DFT results

compound; symmetry; system; theory; remark; result; experiment
AuAg3In; R3m; -0.75% biaxial strain in the (0001) plane; WC; doubtful; density of states within about 0.2 eV of the Fermi level 0.326 states/eV per atom; -
TiNiGeSi; Pm; under biaxial strain of +1.6% in the (001) plane; DFT-PBEsol; -; "longest distance from Ti to its first shell of neighbours 3.329 Å; strain normal to the (001) plane -1.550 %"; -
Li2ZnSnSe4; I-4; -1% biaxial strain in the (001) plane; DFT-PBEsol; -; hole mass (harmonic mean over directions) 0.406 m_e; -
HfSnS2Te2; -; nanosheet, +1.5% in-plane uniaxial strain perpendicular to the shortest lattice vector; PET-OMat-S (machine-learned potential); -; "energy relative to the unstrained cell 0.079 meV/atom; uniaxial stress, positive in tension -0.095 N/m"; -
BaSrAu10; P6/mmm; -1.6% uniaxial strain along [0001]; WC; -; theoretical band gap 0.00 eV; -
Fe; Fm-3m; -; revPBE; doubtful; "density of states within about 0.2 eV of the Fermi level 1.718 states/eV per atom; mean Fermi velocity 3.560 10⁵ m/s; shear modulus (Hill average) 175.5 GPa; Young's modulus (Hill average) 436.3 GPa; elastic constant C11 422.0 GPa; elastic constant C12 213.1 GPa"; "Fe (Im-3m): shear modulus = 81.6 GPa (293 K, soft); Fe (α, Im-3m): Young's modulus = 210 GPa (293 K)"
ordered FeSe0.5Te0.5; P4mm; under biaxial strain of -1.2% in the (001) plane; rev-vdW-DF2; -; "density of states within about 0.2 eV of the Fermi level 0.737 states/eV per atom; mean Fermi velocity 2.721 10⁵ m/s; spin polarisation near the Fermi level 1.90 %; largest spin moment on one atom 1.770 μB; energy relative to the unstrained cell 2.872 meV/atom; mean in-plane stress, positive in tension -2.068 GPa"; -
NaLiSe; F-43m; under biaxial strain of -2.25% in the (001) plane; GW (G0W0@PBE); -; theoretical smallest direct gap 4.170 eV; -